Computed values

Calculations on 3.12 cat.% Sn-doped tetragonal ZrO2 (P42/nmc) with 1.56% uncompensated O vacancies per O site (stress-free, one quasi-random Zr31SnO63 cell) with r2SCAN (remark: not checked against measurements) yield a pseudocubic short-axis length of 5.095 angstrom, a middle pseudocubic lattice parameter of 5.095 angstrom and a longest pseudocubic lattice parameter of 5.233 angstrom.

Calculations on W(CO)6 adsorbed on the clean α-Al2O3(0001) surface (coverage 0.73 per nm², intact) with RPBE-D3//r2SCAN+rVV10 (remark: not checked against measurements) yield a binding energy to the surface (negative if bound) of -0.85 eV.